Calculated properties

According to HSE06 hybrid DFT, ReTlK2O6 (#225) has a calculated band gap of 2.8 eV.